Calculated properties

At the r2SCAN+rVV10 level, a C atom (in a molecule with no bond to the surface; bonded to O and 2 C; one of 2 alike) of intact adsorbed 2,2,6,6-tetramethyl-3,5-heptanedione (enol) on hydroxylated α-cristobalite SiO<sub>2</sub>(101) (single silanols, 4.9 OH/nm²) (0.61 nm⁻² coverage) shows a bond distance R(C–O) of 1.33 Å, a minimum bond distance r<sub>min</sub>(C–C) of 1.37 Å, a largest bonded C–C distance of 1.50 Å and a vertical distance above the highest heavy atom of the adsorbate-free surface of 2.2 Å.